Simulation summary

## ferroelectric Pca2_1 HfO₂(001) film sandwiched between O-terminated IrO₂(100) electrodes under short-circuit conditions, 8 cation planes thick, rutile IrO2 strained to fit the film, abrupt single-domain model, polarization counted from cubic fluorite, polarized from bottom to top, with one O moved from the film's outermost layer into the electrode at the bottom interface, one per 79 Å², neutral cell, planes counted from the interface that the polarization points away from
r2SCAN+rVV10 results
remark: not checked against measurements; the electrode is strained by up to 5.1%; the film became distorted at an interface
density of states at the Fermi level in cation plane 7: 0.0030 per eV per cation
density of states at the Fermi level in cation plane 8: 0.053 per eV per cation

## polar orthorhombic Hf₀.₅Zr₀.₅O₂(001) thin film (space group Pca2_1) with silicon-terminated MoSi₂(001) top and bottom electrodes shorted together, 8 cation planes thick, ordered alloy, tetragonal MoSi2 strained to fit the film, abrupt single-domain model, polarization counted from cubic fluorite, polarized from bottom to top, with one O moved from the film's outermost layer into the electrode at the top interface, one per 53 Å², neutral cell, planes counted from the interface that the polarization points away from
r2SCAN+rVV10 results
remark: not checked against measurements
density of states at the Fermi level in cation plane 7: 0.0057 per eV per cation

## short-circuited TiN(111)/Al₀.₆₇Sc₀.₃₃N(0001)/TiN(111) capacitor with a wurtzite film and Ti-terminated electrodes, 8 cation planes thick, ordered alloy with zigzag chains of the rarer cation, rock-salt TiN strained to fit the film, abrupt single-domain model, polarized from bottom to top, with one N moved from the film's outermost layer into the electrode at the bottom interface, one per 55 Å², neutral cell, planes counted from the interface that the polarization points away from
r2SCAN+rVV10 results
remark: not checked against measurements; the electrode is strained by up to 5.6%
density of states at the Fermi level in cation plane 7: 0.0068 per eV per cation
density of states at the Fermi level in cation plane 8: 0.026 per eV per cation

## ferroelectric Pca2_1 Hf₀.₅Zr₀.₅O₂(001) film sandwiched between Ti-terminated TiN(111) electrodes under short-circuit conditions, 8 cation planes thick, ordered alloy, rock-salt TiN strained to fit the film, abrupt single-domain model, polarization counted from cubic fluorite, polarized from bottom to top, with one added H atom between cation planes 4 and 5 from the bottom, one per 79 Å², neutral cell, planes counted from the interface that the polarization points away from
r2SCAN+rVV10 results
remark: not checked against measurements; the film became distorted at an interface
density of states at the Fermi level in cation plane 7: 0.11 per eV per cation
density of states at the Fermi level in cation plane 8: 0.36 per eV per cation

## short-circuited Pt(001)/BaTiO₃(001)/Pt(001) capacitor with a tetragonal P4mm film, 17 cation planes thick, ending in BaO, fcc Pt strained to fit the film, abrupt single-domain model, with Pb in place of all the outermost cations at its top interface, polarized toward the top interface, planes counted from the interface that the polarization points away from
r2SCAN+rVV10 results
remark: not checked against measurements
density of states at the Fermi level in cation plane 7: 4.8e-07 per eV per cation
density of states at the Fermi level in cation plane 8: 5.4e-06 per eV per cation
density of states at the Fermi level in cation plane 9: 3.7e-08 per eV per cation
density of states at the Fermi level in cation plane 10: 4.4e-06 per eV per cation
density of states at the Fermi level in cation plane 11: 2.1e-07 per eV per cation
density of states at the Fermi level in cation plane 12: 6.4e-05 per eV per cation